[rSCAN] hexagonal Ca3PtAl3Sn2 in P-62m (remark: doubtful: the average over energy may be far from the value at the Fermi level itself, and can even change the other way): density of electronic states g(E) within roughly 0.2 eV on either side of the Fermi level = 0.355 states/eV per atom